Simulation summary

| Formula | Space group | Theory | Result |
|---|---|---|---|
| Sr3GaAs3 | Pnma, #62 | r2SCAN+rVV10 | electrons per atom (filled shells, Ga 4s) 1.1; band centre from the valence band top (filled shells, Ga 4s) -7.07 eV; electrons per atom (filled shells, Ga 4p) 2.0; electrons per atom (filled shells, As 4s) 1.7; band centre from the valence band top (filled shells, As 4s) -9.75 eV; electrons per atom (filled shells, As 4p) 4.5 |
| InCr(BO3)2 | R-3, #148 | r2SCAN+U | electrons per atom (filled shells, In 5s) 0.5; band centre from the valence band top (filled shells, In 5s) -6.13 eV; electrons per atom (filled shells, In 5p) 0.7; band centre from the valence band top (filled shells, In 5p) -4.61 eV; electrons per atom (filled shells, Cr 3d) 4.0; band centre from the valence band top (filled shells, Cr 3d) -2.03 eV |
| CoRhPt2 | Cmmm, #65 | r2SCAN meta-GGA | electrons per atom (filled shells, Co 3d) 7.6; band centre from the Fermi level (filled shells, Co 3d) -2.76 eV; electrons per atom (filled shells, Rh 4d) 8.2; band centre from the Fermi level (filled shells, Rh 4d) -2.91 eV; electrons per atom (filled shells, Pt 5d) 8.9; band centre from the Fermi level (filled shells, Pt 5d) -3.83 eV |
| Ca2ZnGa6 | C2/m, #12 | r2SCAN meta-GGA | electrons per atom (filled shells, Zn 3d) 9.9; band centre from the Fermi level (filled shells, Zn 3d) -7.74 eV; electrons per atom (filled shells, Ga 4s) 1.3; band centre from the Fermi level (filled shells, Ga 4s) -6.08 eV; electrons per atom (filled shells, Ga 4p) 2.4; band centre from the Fermi level (filled shells, Ga 4p) -3.45 eV |
| Pr3GeO5(PO4) | P21/c, #14 | r2SCAN meta-GGA | electrons per atom (filled shells, P 3p) 1.0; band centre from the valence band top (filled shells, P 3p) -5.05 eV; electrons per atom (filled shells, O 2p) 4.9; band centre from the valence band top (filled shells, O 2p) -1.92 eV |
| LaPt2O4 | I41/a, #88 | r2SCAN meta-GGA | electrons per atom (filled shells, O 2p) 4.8; band centre from the Fermi level (filled shells, O 2p) -4.15 eV |
| Ca3AuSn3Bi2 | P-62m, #189 | r2SCAN+rVV10 | electrons per atom (filled shells, Bi 6s) 1.8; band centre from the Fermi level (filled shells, Bi 6s) -11.18 eV; electrons per atom (filled shells, Bi 6p) 4.1; band centre from the Fermi level (filled shells, Bi 6p) -2.68 eV |
| TiRh3Ga2 | Cmmm, #65 | r2SCAN meta-GGA | electrons per atom (filled shells, Ga 4p) 2.2; band centre from the Fermi level (filled shells, Ga 4p) -4.49 eV |
| MnSbO | P4/nmm, #129 | r2SCAN+rVV10 | electrons per atom (filled shells, Mn 3d) 5.2; band centre from the Fermi level (filled shells, Mn 3d) -3.59 eV; electrons per atom (filled shells, Sb 5s) 1.7; band centre from the Fermi level (filled shells, Sb 5s) -9.28 eV; electrons per atom (filled shells, Sb 5p) 3.3; band centre from the Fermi level (filled shells, Sb 5p) -2.97 eV |
| YbCoH3 | Pm-3m, #221 | r2SCAN meta-GGA | electrons per atom (filled shells, H 1s) 1.1; band centre from the valence band top (filled shells, H 1s) -6.69 eV |
| La5ZnGe2 | I4/mcm, #140 | r2SCAN meta-GGA | electrons per atom (filled shells, Ge 4s) 1.3; band centre from the Fermi level (filled shells, Ge 4s) -8.06 eV; electrons per atom (filled shells, Ge 4p) 2.8; band centre from the Fermi level (filled shells, Ge 4p) -2.02 eV |
| La2Rh3Ge5 | Ibam, #72 | r2SCAN meta-GGA | electrons per atom (filled shells, La 5d) 2.2; band centre from the Fermi level (filled shells, La 5d) -2.75 eV; electrons per atom (filled shells, La 4f) 0.2; band centre from the Fermi level (filled shells, La 4f) -1.92 eV; electrons per atom (filled shells, Rh 4d) 8.3; band centre from the Fermi level (filled shells, Rh 4d) -2.77 eV |